Formula & Case & Method & Remark & TS energy shift, covered minus clean surface, gas-referenced [eV] \\
\hline
the reaction CH3CH2OH* → CH2CH2OH* + H* on Ru(0001) precovered with 5.9 CH3 per nm² & 1.02 nm² cell & optB88-vdW//rev-vdW-DF2 & the same calculation in rev-vdW-DF2 missed its lab check on clean surfaces' barriers; it binds differently on the clean surface & 0.34 \\
reaction Rh(acac)(cod)* → Rh(cyclo[CH2CH2CHCHCH2CHCHCH])(acac)* + H* on Rh(211) precovered with 5.6 CH3 per nm² & 1.78 nm² cell, acac: acetylacetonate, cod: 1,5-cyclooctadiene & optB88-vdW//rev-vdW-DF2 & the same calculation in rev-vdW-DF2 missed its lab check on clean surfaces' barriers; the clean surface was searched harder than the layer; it binds differently on the clean surface & 3.09 \\
the reaction Mo(CH2CHCH2)Cp(CO)2* + O* → MoCp(CO)2* + CH2CH(CH2)O* on Mo(321) precovered with 10.8 O per nm² & 1.67 nm² cell & RPBE//rev-vdW-DF2 & the barrier may be far too high, as the path may not begin at the reactant's lowest pose; the surface itself rearranges; the program warned about an electronic state; the layer rearranges into a higher form than its reference, and a lower one may exist; the path's real top is probably higher; the clean surface's value is doubtful; the clean surface was searched harder than the layer; only an estimate, as no saddle converged; it binds differently on the clean surface; the clean surface's cell may differ in width; further bonds break past the saddle & 7.33 \\